DFT (PBEsol) gives Nb₁₁Ni (Immm) a bulk modulus B of 184 GPa.